compound, symmetry, case, functional, remark, surface energy [J/m2]
(100) C2Hf2N3Nb3 surface, C2/m, d_slab = 18.4 Å, DFT (PBEsol), -, 3.8
(110) Fe4MnNi5 surface, P4/m, d_slab = 3.9 Å, MEAM (force field), -, 2.2
(110) CoRh surface, I4_1/amd, d_slab = 7.7 Å, MACE-MPA-0 (machine-learned potential), -, 2.4
(110) Cr2RuV3 surface, P4/mmm, d_slab = 4.1 Å, hybrid DFT (HSE06), doubtful: it includes the strain energy of another functional's geometry, 3.4
PdAu3Sn6, P21/c, "(001) surface, 14.4 Å film", DFT (PBEsol), "doubtful: the cells may differ in a second way, such as a distortion that only some of them made, so their differences needn't come from the stated change", 0.8
(001) GeY surface, I4_1/amd, d_slab = 21.3 Å, hybrid DFT (HSE06), doubtful: it includes the strain energy of another functional's geometry, 1.0
(101) Ca3La4 surface, I4/mmm, d_slab = 11.1 Å, hybrid DFT (HSE06), doubtful: it includes the strain energy of another functional's geometry, 0.7
(110) Fe2InNb surface, Fm-3m, d_slab = 4.3 Å, DFT (LDA), doubtful: it includes the strain energy of another functional's geometry, 2.4
(11-20) Ag2As2CaSr surface, P-3m1, d_slab = 4.5 Å, DFT (PBEsol), -, 0.8
(010) AsSc5Se5 surface, C2/m, d_slab = 8.1 Å, DFT (r2SCAN), -, 0.5
(101) MgTi surface, P4/nmm, d_slab = 16.4 Å, DFT (LDA), doubtful: it includes the strain energy of another functional's geometry, 1.4
(110) ordered BeSe0.5Te0.5 surface, I-42d, d_slab = 11.4 Å, DFT (r2SCAN), -, 0.5